DFT results

Q: What does DFT (PBEsol) give for SrZrO₃ perovskite (P1̄ phase, (110) film, biaxial strain of 0%, a ≤ b in pseudocubic notation) (remark: the same calculation in PBEsol on the r2SCAN+rVV10 structure missed its lab check)?
A: The optical permittivity along a is 4.65, the optical permittivity along b is 4.68 and the optical permittivity along c is 4.68.

Q: What does DFT-LDA give for BaZrO₃ perovskite ((001) film at +3% biaxial strain, space group Ima2, pseudocubic axes a ≤ b) (remark: the same calculation in PBEsol on the r2SCAN+rVV10 structure missed its lab check; its symmetry isn't settled)?
A: The optical permittivity along a is 4.92, the optical permittivity along b is 4.92 and the optical permittivity along c is 4.94.

Q: What does PBEsol on r2SCAN+rVV10 geometries give for oxygen-deficient Nd-doped rutile TiO₂ (2 Ti-site Nd and 1 O vacancy in 8 f.u.) (energetically most favorable arrangement found, stress-free (P1), referred to the ideal rutile cell with a ≤ b) (remark: this method missed its lab check; the rutile cell is partly reconstructed)?
A: The optical permittivity along a is 4.95, the optical permittivity along b is 5.08 and the optical permittivity along c is 5.46.

Q: What does DFT (PBEsol) give for oxygen-deficient Al-doped rutile TiO₂ (2 Ti-site Al and 1 O vacancy in 16 f.u.) (lowest arrangement found, (101) film at 0% biaxial strain, space group Cm, the ideal rutile cell's axes) (remark: the same calculation in PBEsol on the r2SCAN+rVV10 structure missed its lab check; functionals give different space groups; for one orientation of the dopants)?
A: The optical permittivity along a is 6.16, the optical permittivity along b is 6.16 and the optical permittivity along c is 7.56.

Task: estimate the PBEsol on r2SCAN+rVV10 geometries result for anatase TiO2 with 3 Te for Ti in 8 formula units (one quasi-random cell, stress-free, space group P1, the ideal anatase cell's axes a ≤ b) (remark: this method missed its lab check; the anatase cell is partly reconstructed).
Answer: optical permittivity along a 5.78, optical permittivity along b 5.70 and optical permittivity along c 6.15

Task: estimate the DFT-LDA result for perovskite SrHfO3 with 1 Y for Hf and 1 Ta for Hf in 8 formula units (lowest arrangement found, stress-free, space group P-1, pseudocubic axes a ≤ b ≤ c) (remark: the same calculation in PBEsol on the r2SCAN+rVV10 structure missed its lab check).
Answer: optical permittivity along a 4.46, optical permittivity along b 4.49 and optical permittivity along c 4.50

Task: estimate the PBEsol on r2SCAN+rVV10 geometries result for rutile TiO₂ with 1 Ti replaced by Ge in a supercell of 8 formula units (stress-free, space group C2/m, the ideal rutile cell's axes a ≤ b) (remark: this method missed its lab check).
Answer: optical permittivity along a 6.88, optical permittivity along b 6.88 and optical permittivity along c 8.20

Q: What does DFT-LDA give for a (111)-stacked superlattice of perovskite-structured SrTiO₃ and BaZrO₃ (cation planes per layer: 3 and 1 alternating, stress: 0, space group: P1, axes: pseudocubic, a ≤ b ≤ c) (remark: the same calculation in PBEsol on the r2SCAN+rVV10 structure missed its lab check)?
A: The optical permittivity along a is 5.88, the optical permittivity along b is 5.90 and the optical permittivity along c is 5.93.